Calculated properties

FeCu$_{2}$Pt$_{2}$Pd$_{4}$ in #44 by PET-OMat-S (machine-learned potential) => formation energy from the elements -0.13 eV per atom
ScPd$_{2}$Sb in #225 by mBEEF => formation energy from the elements -0.96 eV per atom
Ca$_{2}$CuGe$_{2}$ in #12 by BEEF-vdW (remark: doubtful: it includes the strain energy of another functional's geometry) => formation energy from the elements -0.52 eV per atom
ZrSnSe$_{4}$ in #10 by rev-vdW-DF2 => formation energy from the elements -0.80 eV per atom
RbTlSc2Te4 in P-6m2 by WC (remark: doubtful: it includes the strain energy of another functional's geometry) => formation energy from the elements -1.06 eV per atom
Cu$_{2}$HgPbS$_{3}$Se in #8 by PBEsol => formation energy from the elements -0.22 eV per atom
Ge$_{5}$MoRh$_{4}$ in #123 by PBEsol => formation energy from the elements -0.30 eV per atom
Ge5Si4C in Imm2 by PBEsol => formation energy from the elements 0.21 eV per atom